1. CuAu-I-type Ga₂SbAs, +2.25% [110]/[001] shear strain: PET-MAD-S 1.6 (machine-learned potential) E(ε) − E(0) 1.769 meV atom⁻¹, shear stress τ 1.000 GPa
2. Li₄CoF₇ in F4̄3m, under biaxial strain of +1.5% in the (001) plane, other dimensions fixed: PBE (remark: doubtful: the cells may differ in a second way, such as a distortion that only some of them made, so their differences needn't come from the stated change) E(ε) − E(0) -4.448 meV atom⁻¹, average in-plane stress (tensile positive) 1.340 GPa, density of electronic states g(E) within roughly 0.4 eV on either side of the Fermi level 0.386 states/eV per atom, spin polarization ratio near the Fermi energy -32.60 %
3. Sr₂HfSnO₆ in I4/m, +1% axial strain in the [110] direction: r²SCAN E(ε) − E(0) 1.046 meV atom⁻¹, stress along the uniaxial loading direction (positive for tension) 2.466 GPa
4. InGaSeTe in Fmmm, under biaxial strain of +2.25% in the (001) plane, other dimensions fixed: PET-MAD-S 1.6 (machine-learned potential) E(ε) − E(0) 5.375 meV atom⁻¹, average in-plane stress (tensile positive) 1.262 GPa
5. Hf₂SnSiO₈ in I4̄m2, (001)-plane biaxial strain: +3%: PBE E(ε) − E(0) 20.12 meV atom⁻¹, average in-plane stress (tensile positive) 8.513 GPa
6. β-tridymite silica, +0.75% [0001]/[11̄00] shear strain: non-SCC DFTB (tight binding) E(ε) − E(0) 0.135 meV atom⁻¹, shear stress τ 0.356 GPa
7. wurtzite aluminum nitride in P6₃mc, -4.5% axial strain in the [112̄0] direction: SevenNet-l3i5 (machine-learned potential) E(ε) − E(0) 22.35 meV atom⁻¹, stress along the uniaxial loading direction (positive for tension) -15.43 GPa
8. Al5BN6 in R3, -1.2% uniaxial strain along [0001]: PBEsol E(ε) − E(0) 1.418 meV atom⁻¹, stress along the uniaxial loading direction (positive for tension) -3.771 GPa